At the CCSD(T)//ωB97X-D3(BJ) level, dissociative electron ionisation of an isolated IrO2F2 molecule giving neutral IrO2F, F⁺ and 2 outgoing electrons (remark: not checked against measurements; some of this molecule's thresholds have a large triples correction) shows a thermodynamic threshold (T = 0 K) of 19.20 eV. According to a collision-limit estimate on CCSD(T)//PBE0-D3(BJ), the gas-phase reaction SnCl → Sn + Cl (remark: not checked against measurements; spin-orbit coupling is treated only roughly) has a common logarithm of an upper bound on the high-pressure-limit rate constant in s⁻¹ at 200 °C of -24.9, a common logarithm of an upper bound on the high-pressure-limit rate constant in s⁻¹ at 300 °C of -18.1 and a common logarithm of an upper bound on the high-pressure-limit rate constant in s⁻¹ at 400 °C of -13.3.